Computed values

1. pristine ruthenium (0001) substrate, surface Ru atom (bonded to H and 9 Ru, and to 2 C of the adsorbate; 0.1 Å above the adsorbate-free surface's top heavy atom) beside intact adsorbed acetylacetone (enol), adsorbate coverage of 0.99 per nm²: r2SCAN+rVV10 bond length Ru-H 1.84 Å, shortest bond length Ru-Ru 2.63 Å, longest bond length Ru-Ru 2.79 Å, shortest bond length Ru-C (to the adsorbate) 2.46 Å, longest bond length Ru-C (to the adsorbate) 2.51 Å